DFT results

Q: What does r²SCAN give for Sb on Ti's site in amorphous Ti35Al15N50 (mean over sites) (remark: not checked against measurements; a learned potential made the glass; some hops don't start from their lowest state; only 1 site gave a value; sites were chosen for an easy hop of the host's atom)?
A: The solute–vacancy binding energy for an adjacent Ti vacancy (positive = attraction) is 0.31 eV and the activation energy of the vacancy hop relative to that of Ti itself (difference in barriers minus vacancy binding) is -0.48 eV.